LAK on r2SCAN geometries predicts that an O atom (bonded to 3 Ga at 1.85 to 1.95 Å) in amorphous Ga-Zn-O with Ga:Zn = 5:1 (defect-free, melt-quenched sample 5) (remark: such values missed their lab check; a learned potential made the glass) has a ¹⁷O quadrupole coupling C_Q (eQV_zz/h) of 6.31 MHz.
LAK on r2SCAN geometries gives an O atom (bonded to 1 In and 3 Zn; 3.81 Å from the defect) at an O vacancy holding two H (charge 0; as two H on metals; the missing O was bonded to 2 In and 2 Zn; nearest metals Zn at 2.1 Å, Zn at 2.1 Å, In at 2.2 Å, In at 2.8 Å and Zn at 3.2 Å) in amorphous In-Zn-O with In:Zn = 1:5 (remark: such values missed their lab check; a learned potential made the glass) a ¹⁷O quadrupole coupling C_Q (eQV_zz/h) of 1.86 MHz.
LAK on r2SCAN geometries predicts that an O atom (bonded to 2 Ga and 1 Zn at 1.85 to 1.97 Å) in amorphous indium gallium zinc oxide with an atomic ratio of In:Ga:Zn = 1:4:1 (defect-free, melt-quenched sample 6) (remark: such values missed their lab check; a learned potential made the glass) has a ¹⁷O quadrupole coupling C_Q (eQV_zz/h) of 4.52 MHz.
LAK on r2SCAN geometries predicts that an O atom (bonded to 3 Ga at 1.85 to 1.96 Å) (the higher in coupling of 2 such) in amorphous In-Ga-O with In:Ga = 1:2 (defect-free, melt-quenched sample 4) (remark: such values missed their lab check; a learned potential made the glass) has a ¹⁷O quadrupole coupling C_Q (eQV_zz/h) of 5.35 MHz.